DFT results

Crystal & Symmetry & Theory & Remark & Result \\
\hline
CrGeTe3 & R-3 & r2SCAN+rVV10 & - & m$_h$* along the heaviest direction 5.64 m_e; separation ΔE between the top valence band and the next lower band at the hole band edge 0.00 eV; minimum energy separation to the next conduction band for states near the CBM 0.54 eV; minimum splitting between the top two valence bands near the VBM 0.00 eV \\
Ge1 O4 Sr2 & P2$_1$/c & r2SCAN & - & m$_h$* along the heaviest direction 44.37 m_e; separation ΔE between the top valence band and the next lower band at the hole band edge 0.01 eV; minimum energy separation to the next conduction band for states near the CBM 1.39 eV; minimum splitting between the top two valence bands near the VBM 0.00 eV; abs(E$_c$↑ − E$_c$↓) 0.00 eV; abs(E$_v$↑ − E$_v$↓) 0.00 eV \\
Ba1 Cd1 O2 & Pnma & r2SCAN & - & m$_h$* along the heaviest direction 7.071 m_e; separation ΔE between the top valence band and the next lower band at the hole band edge 0.08 eV \\
Sr3MgGe2O8 & P21/c & r2SCAN & - & m$_h$* along the heaviest direction 8.87 m_e; separation ΔE between the top valence band and the next lower band at the hole band edge 0.06 eV; minimum energy separation to the next conduction band for states near the CBM 1.61 eV; minimum splitting between the top two valence bands near the VBM 0.00 eV; abs(E$_c$↑ − E$_c$↓) 0.00 eV; abs(E$_v$↑ − E$_v$↓) 0.00 eV \\
Hg5 K2 Se6 & P1 & r2SCAN+rVV10 & - & m$_h$* along the heaviest direction 6.27 m_e; separation ΔE between the top valence band and the next lower band at the hole band edge 0.07 eV; minimum energy separation to the next conduction band for states near the CBM 1.05 eV; minimum splitting between the top two valence bands near the VBM 0.03 eV; abs(E$_c$↑ − E$_c$↓) 0.00 eV; abs(E$_v$↑ − E$_v$↓) 0.00 eV \\
Br2 Cs1 Ge1 I1 & Cmcm & r2SCAN+rVV10 & - & m$_h$* along the heaviest direction 0.22 m_e; separation ΔE between the top valence band and the next lower band at the hole band edge 1.18 eV; minimum energy separation to the next conduction band for states near the CBM 0.37 eV; minimum splitting between the top two valence bands near the VBM 1.11 eV; abs(E$_c$↑ − E$_c$↓) 0.00 eV; abs(E$_v$↑ − E$_v$↓) 0.00 eV \\
Sn2SeS & Pmn21 & r2SCAN & - & m$_h$* along the heaviest direction 33.17 m_e; separation ΔE between the top valence band and the next lower band at the hole band edge 0.34 eV; minimum energy separation to the next conduction band for states near the CBM 0.62 eV; minimum splitting between the top two valence bands near the VBM 0.05 eV; average in-plane electron effective mass (r2SCAN) 0.17 m_e \\
Ca2 I1 N1 & R-3m & r2SCAN+rVV10 & - & m$_h$* along the heaviest direction 4.314 m_e; separation ΔE between the top valence band and the next lower band at the hole band edge 0.00 eV; limited electron density-of-states effective mass 1.40 m_e \\
Cl6 Pd1 Pt1 & P-1 & r2SCAN+rVV10 & or more & m$_h$* along the heaviest direction 50 m_e; largest effective mass of either carrier type along any direction 50 m_e \\
HgPSe2S & P-1 & r2SCAN & - & m$_h$* along the heaviest direction 1.72 m_e; separation ΔE between the top valence band and the next lower band at the hole band edge 0.51 eV; minimum energy separation to the next conduction band for states near the CBM 0.41 eV; minimum splitting between the top two valence bands near the VBM 0.26 eV; in-plane m*$_h$,min (r²SCAN) 0.58 m_e; in-plane m*$_h$,max/m*$_h$,min (r2SCAN) 2.8 \\
Li1 Nb1 O2 & P6$_3$/mmc & r2SCAN & - & m$_h$* along the heaviest direction 2.00 m_e; separation ΔE between the top valence band and the next lower band at the hole band edge 0.44 eV; minimum energy separation to the next conduction band for states near the CBM 0.00 eV; minimum splitting between the top two valence bands near the VBM 0.18 eV; abs(E$_c$↑ − E$_c$↓) 0.00 eV; abs(E$_v$↑ − E$_v$↓) 0.00 eV \\
infinite-layer SrFeO$_2$ & P4/mmm & r2SCAN & or more & m$_h$* along the heaviest direction 50 m_e \\
Al1 Na1 S2 & R-3m & r2SCAN & - & m$_h$* along the heaviest direction 12.9 m_e; separation ΔE between the top valence band and the next lower band at the hole band edge 0.49 eV; smallest direct gap between the first and second conduction bands near the band edge 1.88 eV; minimum splitting between the top two valence bands near the VBM 0.00 eV; abs(E$_c$↑ − E$_c$↓) 0.00 eV; abs(E$_v$↑ − E$_v$↓) 0.00 eV \\
Bi1 Br1 Cd1 O2 & Cmcm & r2SCAN+D4 & or more & m$_h$* along the heaviest direction 50 m_e \\
BaPb4S5 & I4/m & r2SCAN+rVV10 & - & m$_h$* along the heaviest direction 0.77 m_e; separation ΔE between the top valence band and the next lower band at the hole band edge 0.53 eV; minimum energy separation to the next conduction band for states near the CBM 0.47 eV; minimum splitting between the top two valence bands near the VBM 0.27 eV; abs(E$_c$↑ − E$_c$↓) 0.00 eV; abs(E$_v$↑ − E$_v$↓) 0.00 eV \\
Br1 In1 S1 & Pmmn & r2SCAN+rVV10 & - & m$_h$* along the heaviest direction 44.56 m_e; separation ΔE between the top valence band and the next lower band at the hole band edge 0.42 eV; minimum energy separation to the next conduction band for states near the CBM 0.00 eV; minimum splitting between the top two valence bands near the VBM 0.35 eV; mean valence-band hole mass parallel to the layers 0.67 m_e \\